Calculated properties

Within r²SCAN-D4/SMD//B3LYP-D4, the reaction of the SiGe model cluster GeH2(SiH3)-SiH3 with HF2⁻ and NH4⁺ in water that breaks the Ge–Si bond (3 more waters included explicitly, 1 mol dm⁻³ etchant with its components already associated, proceeds directly with no adduct) (remark: this method missed its lab check; the change with temperature is unreliable; ωB97M-V's barriers for Ge and SiGe are far above those from measured etch rates) is found to have a log10 of the Eyring rate per bond in s⁻¹ (80 °C, 1 mol/L of preassociated etchant) of -12.6.
An In atom (bonded to 6 O; 3.55 Å from the defect) at an O vacancy (charge 0; the missing O was bonded to 3 In and 1 Ga; nearest metals In at 1.8 Å, In at 2.0 Å, In at 2.2 Å, Ga at 2.4 Å and Ga at 3.3 Å) in am-InGaZnO4 was studied in LAK on r²SCAN geometries (remark: such values missed their lab check, which had only other elements; a learned potential made the glass), where its quadrupole coupling C_Q of ¹¹⁵In equals 216 MHz.
the gas-phase dissociative electron attachment e⁻ + SbMe2 → SbMe⁻ + CH3 was studied in r²SCAN-D4//ωB97X-D3(BJ) (remark: not checked against measurements), where its thermochemical threshold energy at 0 K equals 1.15 eV.
An O atom (of a hydroxyl; neighbours In at 2.22 Å (which has 6 O), In at 2.29 Å (6 O), In at 2.36 Å (7 O); H at 0.971 Å; 0.97 Å from the defect) at interstitial H (charge +1; as a hydroxyl; nearest metals In at 2.7 Å, Ga at 2.7 Å, In at 2.8 Å, In at 2.8 Å and Ga at 3.2 Å) in amorphous 4:2:3 indium-gallium-zinc oxide was studied in DFT-r2SCAN (remark: such values missed their lab check; a learned potential made the glass), where its quadrupole coupling C_Q of ¹⁷O equals -6.70 MHz and its field-gradient asymmetry η equals 0.18.
Within optB88-vdW//r²SCAN+rVV10, the reaction N-H* + Hf(MeCp)2Me2 → N-Hf(MeCp)2Me* + CH4 (Hf(MeCp)2Me2 = dimethylbis(methylcyclopentadienyl)hafnium) at a full inhibitor layer of acetylacetone (enol) (bound by Hacac + NH2* → C5H7O2* + NH3; 3.4 per nm²), less one molecule per cell, on NH2/NH-terminated amorphous Si3N4 (4.3 NH2/nm², 4.3 NH/nm²) (in-plane cell area 1.16 nm²) (remark: not checked against measurements; a spectator ligand has slipped on or left its metal; its edge-sharing tetrahedra may be unusually reactive; one patch of a glass that a learned potential made; the slab has a lower form) is found to have a reaction energy (from the separated reactants to the adsorbed products) of 0.73 eV.
Within RPBE//rev-vdW-DF2, the reaction CC(O)O* → CO2* + C* on Ru(0001) (remark: not checked against measurements) is found to have a reaction energy (each species adsorbed separately) of -0.05 eV.
Within PBEsol on r²SCAN+rVV10 geometries, an unsupported (011) nanosheet comprising 8 cationic layers of orthorhombic Pca21-HfO2 (polarization along c, H2O adsorbed on both sides, 1 per side per 37 Å² surface cell) (remark: not checked against measurements) is found to have an energy of the crystal that it was cut from relative to the bulk monoclinic (P21/c) phase of 60.0 meV per cation.
Within r²SCAN+rVV10 with HSE06 band edges, a F interstitial (F_i) in zinc blende InP in F-43m (optimal growth conditions for doping, F at -3.55 eV on a chemical-potential scale where the pure element is 0) (remark: a lower state may be missing; not checked against measurements) is found to have a formation energy with Fermi level at valence band top (charge +1) of 1.35 eV, a formation energy with Fermi level at valence band top (charge -1) of 1.65 eV and a formation energy with Fermi level in mid gap of 0.94 eV.
[BiF5]²⁻ in aqueous solution (distorted square pyramid, spin multiplicity 1) was studied in B3LYP-D4/C-PCM with no outer waters, where its shortest bond length from Bi to F equals 2.136 Å and its longest bond length from Bi to F equals 2.261 Å.
Within rev-vdW-DF2//r²SCAN+rVV10, the reaction SiMe2(C2H4CF3)(NMe2) → SiMe2(C2H4CF3)* + NMe2* (SiMe2(C2H4CF3)(NMe2) = (dimethylamino)dimethyl(3,3,3-trifluoropropyl)silane) on bare W(110) (1.13 nm² cell) (remark: r2SCAN+rVV10 missed its lab check on barriers; a lower path may exist; crowded by its periodic images) is found to have an activation barrier (from the adsorbed state) of 0.68 eV and a transition-state energy (relative to the separated reactants) of -0.53 eV.
the gas-phase dissociative electron attachment e⁻ + BH(OiPr) → BH + OiPr⁻ was studied in r²SCAN-D4//ωB97X-D3(BJ) (remark: not checked against measurements), where its thermochemical threshold energy at 0 K equals 3.81 eV.
Within LAK on r²SCAN geometries, an O atom (neighbours Zn at 1.90 Å (which has 4 O), Zn at 1.93 Å (4 O), In at 2.04 Å (4 O); 2.77 Å from the defect) at an O vacancy holding two H (charge 0; as two H on metals; the missing O was bonded to 3 In; nearest metals In at 2.0 Å, In at 2.3 Å, In at 2.8 Å, Zn at 3.5 Å and Zn at 3.6 Å) in amorphous In-Zn mixed oxide with a molar In-to-Zn ratio of 1:5 (remark: such values missed their lab check; a learned potential made the glass) is found to have a quadrupole coupling C_Q of ¹⁷O of 4.29 MHz and a field-gradient asymmetry η of 0.38.